[DFT (r2SCAN)] an O vacancy near the interface of Al2O3 on GaN(0001), 3.6 Å into the amorphous Al2O3 from interface 1, the Ga face, (0001), of GaN against Al2O3, at a site bonded to 3 Al (remark: one site in one model; a metastable level in HSE06; the same calculation in HSE06 missed its lab check): E(+1/0) − EV, with EV of GaN = 2.12 eV
[DFT (r2SCAN)] threefold-coordinated N with a dangling bond (bonded to three Ga) near SiO₂/GaN interfaces on polar GaN faces, interface 2 (SiO₂ on N-polar GaN(0001̄)), 1.1 Å into the GaN (remark: one site in one model; the same calculation in HSE06 failed its lab check on Si and SiC): E(0/-1) − EV, with EV of GaN = 1.09 eV